Computed values

Formula; System; Method; Remark; Result
pristine AlN(101̄0); "surface Al atom (bonded to 3 N, and to C of the adsorbate; 0.2 Å above the adsorbate-free surface's top heavy atom) beside reacted AlMe2Cl (split into CH3AlCl (on Al and N) and CH3 (on Al)), coverage 1.08 per nm²"; r²SCAN+rVV10; other products may be lower; "shortest Al–N bond length 1.91 Å; d_max(Al–N) 1.97 Å; d(Al–C_ads) 1.97 Å"
2×1-reconstructed Si(100) slab with both atoms of every dimer singly H-terminated; "Al atom (in C6H19AlN3; bonded to 3 N, and to Si of the surface) of reacted Al(NMe2)3 (turned into C6H19AlN3 (with H from the slab, on Si)), coverage 0.85 per nm²"; r²SCAN+rVV10; other products may be lower; "shortest Al–N bond length 1.80 Å; d_max(Al–N) 2.02 Å; Al(adsorbate)-Si(surface) bond distance 2.49 Å; height z (z = 0 at the top heavy atom of the adsorbate-free surface) 2.6 Å"